Simulation summary

When Na<sub>4</sub>MgGe<sub>2</sub>S<sub>6</sub> (C2) is calculated with r2SCAN, the energy above hull is 0.0 meV/atom, the cohesive energy is 3.57 eV/atom and the density is 2.73 g/cm³.
When CaLa<sub>3</sub>Ir<sub>8</sub> (R3m) is calculated with r2SCAN, the mean Bader basin volume (Ca) is 12.1 Å³, the mean Bader basin volume (La) is 18.7 Å³ and the mean Bader basin volume (Ir) is 19.6 Å³.
We ran r²SCAN+U shifted to the HSE06 gap on Ba<sub>3</sub>Sr<sub>5</sub>MnTi<sub>7</sub>O<sub>24</sub> (Cm) and found that its refractive index at long wavelengths is 2.24, its electronic permittivity is 5.04, its refractive index at 589 nm is 2.34, its birefringence at long wavelengths is 0.012, its birefringence at 589 nm is 0.015 and its Abbe number is 18.
We ran r2SCAN on Co<sub>3</sub>Pt<sub>2</sub> (Fdd2) and found that its magnetic moment is 1.38 μB per atom.